DFT results

[DFT-PBEsol] Hf2W (Cmmm, orthorhombic), +1.2% uniaxial strain along [010]: density of states within about 0.2 eV of the Fermi level = 1.332 states/eV per atom, energy relative to the unstrained cell = 1.302 meV/atom, uniaxial stress, positive in tension = 2.041 GPa
[WC] D023 MnPd3 (I4/mmm): density of states within about 0.2 eV of the Fermi level = 0.896 states/eV per atom, spin polarisation near the Fermi level = -0.47 %, largest spin moment on one atom = 4.021 μB [observed: ordered moment 4.1 μB (tetragonal, for Mn, 77 K)]
[DFT-r2SCAN] PbCuTe2 (P4/mmm, tetragonal): density of states within about 0.2 eV of the Fermi level = 0.629 states/eV per atom
[PW91] Mo3Ni (Pm-3m), on the lattice of Fe3Ni (remark: doubtful): density of states within about 0.2 eV of the Fermi level = 0.533 states/eV per atom
[DFT-PBEsol] ordered Sn0.25Si0.25Ge0.5 (R3m, rhombohedral) (remark: doubtful): density of states within about 0.2 eV of the Fermi level = 0.053 states/eV per atom
[DFT (LDA)] InAuNiSn (P3m1, trigonal): density of states within about 0.2 eV of the Fermi level = 0.488 states/eV per atom, mean Fermi velocity = 7.754 10⁵ m/s
[revTPSS] Al4C2Ge (R3m, rhombohedral): density of states within about 0.2 eV of the Fermi level = 0.267 states/eV per atom
[DFT (LDA)] V2Ni (Fm-3m): density of states within about 0.2 eV of the Fermi level = 1.751 states/eV per atom, mean Fermi velocity = 2.548 10⁵ m/s
[LAK] Pt3NiSi4 (Pm), -1% biaxial strain in the (010) plane: density of states within about 0.2 eV of the Fermi level = 0.247 states/eV per atom
[WC] Ni7Pt (Fm-3m, cubic): density of states within about 0.2 eV of the Fermi level = 1.638 states/eV per atom, spin polarisation near the Fermi level = -76.49 %, largest spin moment on one atom = 0.787 μB
[DFT (LDA)] Fe3Ni2 (P4/mmm, tetragonal): density of states within about 0.2 eV of the Fermi level = 1.453 states/eV per atom, spin polarisation near the Fermi level = -7.04 %, largest spin moment on one atom = 2.592 μB [observed: Fe0.6Ni0.4 (alloy, Fm-3m): ordered moment 2.44 μB (polycrystal, for Fe, 298 K, disordered, neutron scattering)]
[DFT-r2SCAN] Fe2Pt3Ni3 (Cmmm), at 20 GPa: density of states within about 0.2 eV of the Fermi level = 0.509 states/eV per atom, spin polarisation near the Fermi level = -51.70 %, largest spin moment on one atom = 3.446 μB
[LAK] V2Se5 (I4/mmm, tetragonal): density of states within about 0.2 eV of the Fermi level = 0.679 states/eV per atom
[DFT-PBE] 1T-GeSe2, on the lattice of SnSe2 (remark: doubtful): density of states within about 0.2 eV of the Fermi level = 0.361 states/eV per atom
[DFT (LDA)] Sr4Bi2PN (Amm2, orthorhombic) (remark: doubtful): density of states within about 0.2 eV of the Fermi level = 0.309 states/eV per atom
[DFT-PBE] Hf4CN3 (R-3m), +3% uniaxial strain along [0001], other dimensions held: density of states within about 0.2 eV of the Fermi level = 0.275 states/eV per atom
[rev-vdW-DF2] PbTiTe3, sheet: density of states within about 0.2 eV of the Fermi level = 0.549 states/eV per atom
[SCAN] Nb2Cr2CN (P4mm, tetragonal), -0.75% biaxial strain in the (001) plane: density of states within about 0.2 eV of the Fermi level = 0.377 states/eV per atom
[DFT-PBE] Pb2Ir2O5 (P4/mmm, tetragonal): density of states within about 0.2 eV of the Fermi level = 0.603 states/eV per atom, spin polarisation near the Fermi level = -18.92 %, largest spin moment on one atom = 0.681 μB
[DFT-PBEsol] L11 NiCu, -0.8% uniaxial strain along [1-100] (remark: doubtful): density of states within about 0.2 eV of the Fermi level = 0.846 states/eV per atom
[DFT-PBEsol] PbCaW2S6 (P4/mmm, tetragonal) (remark: doubtful): density of states within about 0.2 eV of the Fermi level = 0.367 states/eV per atom
[DFT-PBEsol] ScZrPd4 (F-43m, cubic): density of states within about 0.2 eV of the Fermi level = 0.834 states/eV per atom
[LDA (VWN)] TiSi (Cmmm, orthorhombic), -2.4% uniaxial strain along [001]: density of states within about 0.2 eV of the Fermi level = 0.622 states/eV per atom
[SCAN] TiWGe (P-62m), at 6 GPa: density of states within about 0.2 eV of the Fermi level = 0.775 states/eV per atom